Calculated properties

Ge1 Sc2 Se4, two-dimensional crystal, in-plane ε_xx = ε_yy = -1.5% | HSE06 (remark: doubtful) | ionisation energy: 5.4 eV
Bi2 S1 Se1 Te1, two-dimensional crystal, in-plane ε_xx = ε_yy = +0.75% | PBEsol (remark: doubtful) | ionisation energy: 5.9 eV
Bi2Te3, sheet | PBE+D3 | ionisation energy: 5.2 eV
In1 Sb1 Te3, two-dimensional crystal, in-plane ε_xx = ε_yy = +1% | PBE (remark: doubtful) | ionisation energy: 4.9 eV
Sb2Se3, sheet, +4% uniaxial strain along a shortest lattice vector | PBEsol | ionisation energy: 5.3 eV
Mo1 Se1 Te1, two-dimensional crystal | LDA (remark: doubtful) | ionisation energy: 5.9 eV
Ca1 Cl2, two-dimensional crystal, in-plane uniaxial ε = +3%, ⊥ shortest lattice translation, other dimensions kept constant | PBEsol | ionisation energy: 8.1 eV
In1 Se1, two-dimensional crystal, in-plane ε_xx = ε_yy = +3% | r2SCAN | ionisation energy: 5.7 eV